Simulation summary

Within r2SCAN meta-GGA, hexagonal BiSF (P63mc) is found to have a cell volume per atom of 21.8 Å^3/atom.
Within r²SCAN+rVV10, monoclinic Y4CAs (C2/c) is found to have an average Bader volume of Y of 24.1 Å^3, an average Bader volume of C of 22.0 Å^3 and an average Bader volume of As of 35.4 Å^3.
Within r2SCAN meta-GGA, tetragonal La2Pd4AuGa3 intermetallic (P-4m2) is found to have a R at λ = 450 nm of 48 %, a R at λ = 550 nm of 49 %, a R at λ = 633 nm of 55 % and a R at λ = 650 nm of 57 %.
Within r2SCAN meta-GGA, orthorhombic lanthanum niobium oxide (La2NbO5) (Pnma) is found to have a nearest-neighbour bond length d(Nb–O) of 1.91 Å and a nearest-neighbour bond length d(La–O) of 2.37 Å.
NiMn2SnO6 (P1) was studied in r²SCAN+U, where its enthalpy of formation equals -1.79 eV/atom.
Within r2SCAN meta-GGA, orthorhombic V3Ru4Ga intermetallic (Pmmm) is found to have a stiffness matrix element C11 of 387 GPa, a stiffness matrix element C12 of 177 GPa, a stiffness matrix element C13 of 179 GPa, a stiffness matrix element C22 of 401 GPa, a stiffness matrix element C23 of 180 GPa and a stiffness matrix element C33 of 397 GPa.
Within r2SCAN meta-GGA, monoclinic Hf2Cr4Ge3C3 (C2/c) is found to have a nearest-neighbour bond length d(Cr–C) of 2.03 Å, a nearest-neighbour bond length d(Hf–C) of 2.23 Å and a nearest-neighbour bond length d(Cr–Ge) of 2.64 Å.
Pd2In3 (P-3m1) was studied in r2SCAN meta-GGA, where its maximum ρλ over the transport axes equals 19.9 ×10⁻¹⁶ Ω m².
Within r2SCAN meta-GGA, tetragonal LaPd2Zn2 intermetallic (I4/mmm) is found to have an occupation n_3d per Zn atom of 10 and a band center ε_3d − E_F of occupied Zn states of -7.39 eV.
Within r²SCAN+rVV10, monoclinic strontium lanthanum aluminum antimonide (Sr2LaAl2Sb4) (C2/m) is found to have a bulk modulus B_0 of 40 GPa.
121Sb Mössbauer spectroscopy of tetragonal Sc5Sb4Te (I4/m) was studied in r²SCAN+rVV10, where its δ_IS (Sb, rel. to InSb) equals 1.44 mm/s, its Mössbauer quadrupole coupling of antimony equals 0.59 mm/s, its principal component of the electric field gradient at the antimony site equals -1.35 ×10²¹ V/m² and its Sb quadrupolar asymmetry parameter η_Q equals 0.08.
Within r2SCAN meta-GGA, cubic barium indium titanium oxide (Ba2InTiO6) (Fm-3m) is found to have an interband imaginary permittivity ε″ at 3 eV of 0.03 and an interband imaginary permittivity ε″ at 5 eV of 3.4.
Within r2SCAN meta-GGA, Zr3GeCN (P-3m1) is found to have a density of states at the Fermi energy of 0.32 per eV per atom.
Within r²SCAN+rVV10, monoclinic titanium telluride (Ti2Te3) (P21/m) is found to have a magnetization of 0.18 T and a spin polarization at E_F of 86 %.
C9H10N3O9Sm (P-1) was studied in r²SCAN+rVV10 shifted to the HSE06 gap, where its n_∞ equals 1.73, its high-frequency relative permittivity equals 3.00, its refractive index at 589 nm equals 1.78, its long-wavelength birefringence equals 0.341, its birefringence Δn at 589 nm equals 0.393 and its Abbe coefficient equals 22.
hexagonal RbLu(SeO3)2 (P63mc) was studied in r²SCAN + spin-orbit coupling, where its spin splitting ΔE_VB equals 0.00 meV and its spin splitting of the conduction band equals 37 meV.
monoclinic C19H19NO (Cc) was studied in r²SCAN+rVV10, where its N quadrupolar coupling constant C_Q (absolute value) equals 4.85 MHz and its position of the highest-frequency peak in the nitrogen NQR spectrum equals 4.03 MHz.
Cr2AsN (Pmmn) was studied in r2SCAN meta-GGA, where its density of states at the Fermi energy equals 0.15 per eV per atom.
orthorhombic AuIn4 intermetallic (Ccce) was studied in r2SCAN meta-GGA, where its enthalpy of formation equals -0.16 eV/atom.
rhombohedral magnesium cobalt chloride (Mg3CoCl8) (R-3m) was studied in r²SCAN+U+rVV10, where its electron density-of-states effective mass equals 18 m_e, its effective conduction band density of states (300 K) equals 1.9e+21 cm⁻³, its energy separation to the next conduction band of the same spin equals 0.57 eV, its effective mass of holes equals 2.2 m_e, its hole density-of-states effective mass equals 3.2 m_e and its effective valence band density of states (300 K) equals 1.4e+20 cm⁻³.
Within r2SCAN meta-GGA, orthorhombic erbium cobalt carbide (ErCoC2) (Amm2) is found to have a λ_dip (reflectance) of 540 nm and a minimum reflectance of the dip of 34 %.
rhombohedral Y4NS2 (R-3m) was studied in r2SCAN meta-GGA, where its average Bader volume of Y equals 18.6 Å^3, its average Bader volume of N equals 17.7 Å^3 and its average Bader volume of S equals 25.6 Å^3.
Within r2SCAN meta-GGA, PdIn6Sn2 (Amm2) is found to have an interband imaginary permittivity ε″ at 0.5 eV of 159, an interband imaginary permittivity ε″ at 0.75 eV of 111, an interband imaginary permittivity ε″ at 1 eV of 82, an interband imaginary permittivity ε″ at 1.25 eV of 68, an interband imaginary permittivity ε″ at 1.5 eV of 46 and an interband imaginary permittivity ε″ at 2 eV of 23.
monoclinic Cu2CdTe3O8Cl2 (P2/c) was studied in r²SCAN+rVV10 shifted to the HSE06 gap, where its n_∞ equals 1.98, its high-frequency relative permittivity equals 3.90, its refractive index at 589 nm equals 2.02, its long-wavelength birefringence equals 0.121, its birefringence Δn at 589 nm equals 0.140 and its Abbe coefficient equals 28.
tetragonal samarium titanium germanide (SmTiGe) (P4/nmm) was studied in r2SCAN meta-GGA, where its principal component of the electric field gradient at the titanium site equals -0.51 ×10²¹ V/m², its Ti quadrupolar asymmetry parameter η_Q equals 0.00, its Ti quadrupolar coupling constant C_Q (absolute value) equals 3.05 MHz, its position of the highest-frequency peak in the titanium NQR spectrum equals 0.654 MHz, its principal component of the electric field gradient at the germanium site equals 2.05 ×10²¹ V/m² and its Ge quadrupolar asymmetry parameter η_Q equals 0.00.
Within r2SCAN meta-GGA, orthorhombic Y3O2N (Pnma) is found to have an interband imaginary permittivity ε″ at 0.5 eV of 25, an interband imaginary permittivity ε″ at 0.75 eV of 7.1, an interband imaginary permittivity ε″ at 1 eV of 3.2, an interband imaginary permittivity ε″ at 1.25 eV of 2.0, an interband imaginary permittivity ε″ at 1.5 eV of 1.3 and an interband imaginary permittivity ε″ at 2 eV of 0.79.
monoclinic Cm(NO3)(OH)2 (P21) was studied in r²SCAN+rVV10, where its average Bader volume of Cm equals 16.5 Å^3, its average Bader volume of N equals 5.2 Å^3, its average Bader volume of H equals 2.0 Å^3 and its average Bader volume of O equals 13.0 Å^3.
Within r2SCAN meta-GGA, cubic lanthanum copper ruthenium oxide (LaCu3Ru4O12) (Im-3) is found to have a Curie point temperature of 279 K, a mean-field ordering temperature of 413 K, a paramagnetic Curie temperature θ_p of 130 K and a bandwidth of the spin-wave dispersion of 396 meV.
Within r²SCAN + spin-orbit coupling, elpasolite Cs2NaBiF6 is found to have a spin splitting ΔE_VB of 0.00 meV, a k-linear spin-splitting coefficient of the valence band of 0.00 eV Å, a conduction-band split-off energy of 1.61 eV, a spin splitting of the conduction band of 0.00 meV and a coefficient α of the linear-in-k spin splitting in the conduction band of 0.00 eV Å.
tetragonal Ba2Au4ZnSn3 intermetallic (P-4m2) was studied in r2SCAN meta-GGA, where its principal component of the electric field gradient at the barium site equals -1.83 ×10²¹ V/m², its Ba quadrupolar asymmetry parameter η_Q equals 0.15, its Ba quadrupolar coupling constant C_Q (absolute value) equals 10.4 MHz, its position of the highest-frequency peak in the barium NQR spectrum equals 5.23 MHz, its principal component of the electric field gradient at the zinc site equals 4.21 ×10²¹ V/m² and its Zn quadrupolar asymmetry parameter η_Q equals 0.00.
Within r2SCAN meta-GGA, oxide argyrodite Li6O(PO4)Br is found to have a stiffness matrix element C11 of 110 GPa, a stiffness matrix element C12 of 41.5 GPa and a stiffness matrix element C44 of 38.9 GPa.
MgMn4Ta4Nb4O24 (P1) was studied in r²SCAN+U, where its E_above_hull equals 58 meV per atom, its ρ_calc equals 6.52 g/cm^3 and its formation energy per atom including spin-orbit coupling equals -2.852 eV/atom.